Calculated properties

## [Al(C₉H₆NO)(H₂O)₄]²⁺ in aqueous solution, octahedral, singlet, ligand bound by 1 phenolic O and 1 ring N; ligand, in any protonation state: 8-hydroxyquinolinate
ωB97M-V/SMD//B3LYP-D4 with 12 explicit outer waters results
net intrinsic atomic orbital charge of the outer-sphere water molecules: 0.62 e

## amorphous GeS2, reaction Ge-S + NH3 → Ge-NH2 + H-S of one molecule with one Ge-S bond, at one 2.23 Å bond picked as typical, with the attacked Ge bonded to 4 S, and the leaving S to 2 Ge at an angle of 109° to the bond
rev-vdW-DF2 on r²SCAN+rVV10 geometries results
remark: not checked against measurements; a learned potential made the glass
pre-reactive complex energy relative to the separated reactants (free molecule and empty glass): 0.13 eV

## HZO (space group Pc, #7), N-Al pair (N_O–Al_Zr), polar orthorhombic phase, Hf and Zr in alternate (001) planes, charge +3, spin 1/2, on the O site with 1 Hf and 2 Zr at a mean 2.11 Å, about C1 symmetry, nucleus: Al with 4 O at 1.79 to 1.90 Å, 1 N at 1.94 Å, 1 Hf at 2.92 Å and 1 Zr at 2.92 Å, part of the defect, 1.94 Å from the atom with the most spin
DD-PBE0 on HSE06 geometries results
remark: the isotropic part lacks core polarization
isotropic ²⁷Al HFCC: 32.7 MHz
²⁷Al anisotropic hyperfine constant b (A∥ = a + 2b): 5.25 MHz

## germanium, H-Sn pair (Hᵢ–Sn_Ge), at the measured lattice, charge 0, spin 1/2, about C3v symmetry, nucleus: Ge with 4 Ge at 2.45 to 2.46 Å, 9.14 Å from the atom with the most spin, mean of 3 alike
PBEsol on HSE06 geometries results
remark: this charge is never the stable one; not a gapped ground state in this method; sensitive to the k-mesh
net spin within the atom's Voronoi cell: 0.006 electrons

## Al1 N1 Ti2 (space group P6₃/mmc, #194), MAX phase, tensile loading along [101̄0] under uniaxial-stress conditions
r2SCAN meta-GGA results
[1̄21̄0] lateral strain at a longitudinal tensile strain of 15%: -1.5 %
[1̄21̄0] lateral strain at a longitudinal tensile strain of 17.5%: -1.8 %
[1̄21̄0] lateral strain at a longitudinal tensile strain of 20%: -2.0 %
[1̄21̄0] lateral strain at a longitudinal tensile strain of 22.5%: -2.3 %
[1̄21̄0] lateral strain at a longitudinal tensile strain of 25%: -2.5 %
[1̄21̄0] lateral strain at a longitudinal tensile strain of 27.5%: -2.7 %

## Hf-O bond-breaking reaction in aqueous etching of Hf silicate by the F⁻ ion (cluster model Hf(OSiH₃)₂(OH)-OSiH₃), pathway with the entering group first bound to the metal, at 1 M etchant with 3 more explicit waters
LC-ωPBE-D3(BJ)/SMD//B3LYP-D4 results
remark: this method missed its lab check; the change with temperature is unreliable; the metal has fewer neighbors than in many solids, so may react far more easily than its film; the metal may hold too few waters; ωB97M-V's barriers on metals are below measured ones; forms with a further bridge, which can be much lower, were left out
log₁₀(k_TST/s⁻¹) per bond (80 °C, [etchant] = 1 M): 3.5

## tungsten mononitride (space group Pm3̄m, #221), B trapped at a vacancy of N, B coordinated by 6 W
r2SCAN meta-GGA results
lowest of the three local vibrational mode energies of B (host atoms fixed): 90 meV
ħω_2 of B in the frozen host (ω1 ≤ ω2 ≤ ω3): 97 meV
energy of the highest of the three local vibrational modes of B in a frozen host lattice: 97 meV

## Ni migration in bulk Cu
r2SCAN meta-GGA results
remark: this method missed its lab check
energy of substitutional Ni relative to the lowest-energy Ni configuration there: 0.00 eV
energy of the Ni_Cu–V_Cu pair relative to the most stable Ni state there: 1.14 eV